First-principles data

## (Na, Nb) co-substituted perovskite CaTiO3 (4 Na on Ca sites and 4 Nb on Ti sites per 8 formula units), one quasi-random cell, stress-free, space group P1, pseudocubic axes a ≤ b ≤ c
r2SCAN+rVV10 results
remark: this method missed its lab check; the perovskite cell's tilts and polarity may come from its cation order; the cell is polar, so this may be a frozen ferroelectric's response; its force constants are noisier than usual
soft-mode frequency along the a axis: 74 1/cm
wavenumber of the soft transverse optical phonon polarised along b: 67 1/cm
soft-mode frequency ω_s in the c direction: 39 1/cm
fraction of the a-axis ionic permittivity due to the soft mode: 0.11
ratio of the soft-mode dielectric strength to the ionic permittivity along b: 0.26
fractional soft-mode contribution to ε_ion along c: 0.24

## reaction Al(CH3CH(CH2)CH3)2* + Ni(tmeda)Cl2* → Al(CH3CH(CH2)CH3)2Cl* + Ni(tmeda)Cl* on Al-terminated NiAl(100), tmeda: tetramethylethylenediamine
harmonic transition-state theory on optB88-vdW//rev-vdW-DF2 results
remark: the same calculation in rev-vdW-DF2 missed its lab check on barriers; the saddle has no imaginary mode on a rigid slab; the barrier may be far too high, as the path may not begin at the reactant's lowest pose
log10 of the forward rate coefficient in s⁻¹ per surface site at 200 °C, for unit coverages of the reactants: 4.3
log10 of the forward rate coefficient in s⁻¹ per surface site at 300 °C, for unit coverages of the reactants: 6.1
log10 of the forward rate coefficient in s⁻¹ per surface site at 400 °C, for unit coverages of the reactants: 7.3
log10 of the backward rate constant in site⁻¹ s⁻¹ at 300 °C and unit coverages: 4.6

## O vacancy in a stack of amorphous Al2O3 sandwiched between TiN(001) electrodes, 8.7 Å from the electrode's outer plane at interface 2, in the amorphous Al2O3, at a site bonded to 3 Al, 8.6×10¹³ per cm²
LAK results
remark: one site in one model; not checked against measurements
energy of O uptake by the electrode from this site onto an interior N site, the N relocating towards or into the interface (negative when downhill): 6.22 eV

## reaction of SiClF(CH3)2 with HF to form SiClF2CH3 and CH4 in the gas phase
PW6B95-D3(BJ)//ωB97X-D3(BJ) results
remark: the same calculation in ωB97M-V missed its lab check on activation energies
ΔH‡(298 K) relative to separated reactants on the singlet surface: 136.1 kJ/mol

## α-Al2O3 [No. 167], Zn_Al–Si_Al complex, charge +1, spin 1/2, about C1 symmetry, nucleus: Si with 6 O at 1.73 to 1.88 Å, part of the defect, 3.23 Å from the atom with the most spin
HSE results
remark: the isotropic part lacks core polarization
isotropic HFCC of ²⁹Si: 1.41 MHz
A_dip(²⁹Si) (A∥ = A_iso + 2A_dip): -0.18 MHz

## m-ZrO2, point defect Ru_Zr, charge 0, spin 1, about C1 symmetry, nucleus: O with 1 Ru at 1.98 Å and 2 Zr at 2.07 to 2.09 Å, 1.98 Å from the atom with the most spin
r2SCAN on HSE06 geometries results
eQV_zz/h at the ¹⁷O nucleus: -4.47 MHz
net unpaired spin inside the atomic Voronoi polyhedron: 0.015 electrons

## beta-Ga2O3 [No. 12], H_i–Fe_Ga complex, on the Ga site with 6 O neighbours at a mean 2.00 Å, net spin 4 μB at charge +2 and 5 μB at charge +1
HSE results
remark: the pair isn't bound at some charges; such energies were too low in their lab check
vertical photoluminescence energy for electron capture at charge +2: 2.66 eV

## silicon at the Σ19 (331)[1-10] symmetric tilt grain boundary in fcc copper, substituting for Cu, 0.9 solute atoms per nm²
PBEsol + Landauer transport results
remark: the same calculation in r2SCAN missed its lab check on pure metals' clean boundaries; may not be converged
Δγ_GB (specific resistance change from the clean GB): 0.002 fΩ m²
specific resistance: 0.254 fΩ m²
mean probability of electron backscattering at the interface: 22.7 %
Landauer conductance per unit area: 0.8945 ×10¹⁵ S/m²

## amorphous multicomponent oxide with In, Ga and Zn cations in a mole ratio of 1:2:1, Ga atom (bonded to 4 O; 2.77 Å from the defect) at an O vacancy holding two H (charge +2; as one H on metal and a hydroxyl; the missing O was bonded to 2 Ga and 1 Zn; nearest metals Ga at 1.6 Å, Zn at 2.7 Å, Ga at 2.8 Å, Ga at 2.8 Å and Ga at 3.1 Å)
HSE06 on r2SCAN geometries results
remark: such values missed their lab check; a learned potential made the glass
nuclear quadrupole coupling constant C_Q of ⁷¹Ga: 28.9 MHz

## α-quartz SiO2(0001), geminal silanol density 9.7 nm⁻², band of the Si-O stretch of OH bonded to Si (the lower in wavenumber of 2 such; one mode per cell) at the reacting site after the step O-H* + SiMe3(NMe2) → O-SiMe3* + HNMe2, 1.4 nm² cell
GGA-PBEsol results
remark: the product may have lower forms
mean bond length ⟨r⟩ of the stretching bonds: 1.623 Å

## the gas-phase dissociative electron attachment e⁻ + MnCp(CO)(SMe2) → MnCp(CO)⁻ + Me2S
ωB97M-V//ωB97X-D3(BJ) results
remark: not checked against measurements; spin-contaminated
thermodynamic threshold (T = 0 K): 0.16 eV

## AlN(0001), with three F for every four top Al atoms, surface Al atom (bonded to 3 N; 1.9 Å below the adsorbate-free surface's top heavy atom) beside intact adsorbed InMe3, coverage 1.00 per nm²
r2SCAN+rVV10 results
remark: the slab has an unscreened polarization field; partly dissociated, with a bond stretched by over 18%; at best metastable, as a reacted form is lower; a bond of the surface opens
internuclear distance of the aluminum-nitrogen bond: 1.86 Å

## InGaZnO4 glass, reaction Ga-O + HBr → Ga-Br + H-O of one molecule with one Ga-O bond, at one 1.84 Å bond picked as typical, with the attacked Ga bonded to 4 O, and the leaving O to 2 Ga and 1 Zn at angles of 115° and 122° to the bond
r2SCAN on r2SCAN+rVV10 geometries results
remark: the same calculation in r2SCAN+rVV10 missed its lab check on reaction energies; a learned potential made the glass; other bonds change too; the search is unsure in glasses with a metal; the molecule splits at another bond first; the attacked bond doesn't fully break
energy of the product minus that of the free molecule plus the empty glass: 2.13 eV

## hydroxylated m-HfO2(-111) with 2.3 terminal OH, 2.3 bridging OH and 2.3 H2O per nm², F atom (bonded to 2 Hf of the surface; accepting an H bond from O) of reacted hexafluorobutadiene (split into F (on Hf) and C4F5 (on O)), coverage 0.76 per nm²
r2SCAN ΔSCF on r2SCAN+rVV10 geometries results
remark: not checked against measurements; other products may be lower
ΔBE F 1s vs. gaseous C4F6 reference (F bonded to C, r(F–C) 1.31 Å): -5.10 eV
initial-state part of the F 1s shift (relative to F bonded to C in gaseous C4F6, F-C 1.31 Å): -3.05 eV
final-state (screening) part of the F 1s shift (relative to F bonded to C in gaseous C4F6, F-C 1.31 Å): -2.05 eV

## interstitial H near the interface of amorphous Y2O3 on amorphous SiO2, 3.7 Å into the amorphous Y2O3 from interface 1, bonded to 1 O at charge +1, bonded to 3 Y at charge -1, Fermi level at the VBM of amorphous Y2O3, against H2 molecules
HSE results
remark: one site in one model; includes a wider rearrangement of the stack; its depth differs with its charge; not checked against measurements
defect formation energy in charge state -1: 3.28 eV

## amorphous indium gallium zinc oxide (In:Ga:Zn = 1:1:2 in atomic ratio) with interstitial oxygen, at a site where it rests at charge 0 as a peroxide ion, with O bonded to In at 2.17 Å, Zn at 2.25 Å, In at 2.31 Å, and O bonded to Zn at 1.95 Å, In at 2.12 Å
HSE results
remark: a learned potential made the glass; not checked against measurements, and a related check on crystals missed; a single hole may be bound too weakly; one site in one model
transition level ε(0/-1) measured down from the CBM: 0.91 eV
transition level ε(-1/-2) measured down from the CBM: 1.48 eV
transition level ε(0/-1) measured from the VBM: 1.56 eV
transition level ε(-1/-2) measured from the VBM: 0.98 eV

## gaseous NbF5(OH2), name: aquapentafluoroniobium
binary-encounter-Bethe (BEB) theory on Hartree-Fock orbitals with an ωB97M-V threshold results
remark: not checked against measurements
total EI cross section (15 eV): 0.0277 Å²

## first intermediate in the aqueous cleavage of the Si-O bond of Si(OH)3-OSn(OH)3 (a cluster model of a silicate of Sn) by water, 3 further explicit waters, in pure water, associative path; at this point: adduct
B3LYP-D4/C-PCM results
Si-O bond distance (bond to the leaving group): 1.761 Å

## magnesium zinc selenide MgZnSe2 [No. 115], point defect Ti_Zn, an ordered alloy
G0W0@r2SCAN + r2SCAN+rVV10 relaxation energies results
remark: less sure for a partly filled d or f shell; the host's gap may be too narrow; not converged with the cell's size; not checked against measurements
transition level ε(+2/+1) measured from the VBM: 1.18 eV

## reaction 11/8 Mo5Si3(s) + MoO2Cl2(g) → 21/8 Mo3Si(s) + SiO2(s) + 1/2 SiCl4(g)
r2SCAN+rVV10//rev-vdW-DF2 results
remark: this method missed its lab check, putting depositions too far uphill
electronic energy change of the reaction, ΔE: -4.50 eV
Gibbs free energy change at 200 °C for gaseous reactants and products each at 1 bar: -3.73 eV
Gibbs free energy change at 300 °C for gaseous reactants and products each at 1 bar: -3.59 eV
Gibbs free energy change at 400 °C for gaseous reactants and products each at 1 bar: -3.44 eV

## polar orthorhombic (Pca21) HfO2 with Sc on 6.25% of the cation sites and compensating vacancies on 1.56% of the O sites, (111) film at +3% biaxial strain, one quasi-random Hf30Sc2O63 cell, uniform polarization reversal with the polar and spacer layers swapping roles
r2SCAN+rVV10 results
volume per cation at the transition state: 35.45 Å^3
calculated energy band gap (at the transition state): 4.25 eV

## tungsten silicide WSi2 [No. 139], unsupported (110) film with a thickness of 1.14 nm, made, 5 atomic layers, with 5.6 N atoms/nm² adsorbed in an ordered layer on the top face, 300 K, current along [1-10]
r²SCAN results
remark: not checked against measurements
ballistic conductance per unit width at E − E_F = -0.2 eV: 5.67 G₀/nm
ballistic conductance per unit width at E − E_F = -0.1 eV: 5.62 G₀/nm
ballistic conductance per unit width at E − E_F = +0.1 eV: 6.10 G₀/nm
ballistic conductance per unit width at E − E_F = +0.2 eV: 5.19 G₀/nm

## R3m InGaZnO4 with Ta substituted for 4% of the In atoms (4.9×10²⁰ cm⁻³), crystal with Ga and Zn in separate layers, periodic array of neutral dopants, at the undoped r2SCAN lattice, no spin-orbit coupling
r²SCAN results
remark: the same calculation in HSE06 missed its lab check
BM shift (undoped host, RBA, same electron density n): 1.141 eV
Drude effective mass of the dopant-free host with as many conduction electrons, modelled with rigid bands: 0.415 m_0
rigid-band unscreened plasma energy of the pristine host at equal electron density: 1.81 eV

## bare Co(0001), reaction WF6 → WF5* + F* (dissociative adsorption), 0.84 nm² cell
transition-state theory on r2SCAN+rVV10 results
remark: this method missed its lab check on barriers; a higher saddle may lie on the way; the saddle covers only a later part of the step
log k (base 10, s⁻¹) relative to the beginning of the reaction pathway, T = 100 °C: 11.6
log k (base 10, s⁻¹) relative to the beginning of the reaction pathway, T = 200 °C: 11.9
log k (base 10, s⁻¹) relative to the beginning of the reaction pathway, T = 300 °C: 12.0
log k (base 10, s⁻¹) relative to the beginning of the reaction pathway, T = 400 °C: 12.2